DFT results

HSE run on rutile GeO2 in P42/mnm, Sb on Ge's site next to a vacancy of O, in its lowest form at each charge (remark: the pair may not be bound; not checked against measurements) finished: transition level above valence band (+3/+1) = 1.22 eV, pressure coefficient of the transition level's height above the valence band (+3/+1) = -11 meV/GPa, pressure coefficient of the transition level's depth below the conduction band (+3/+1) = 64 meV/GPa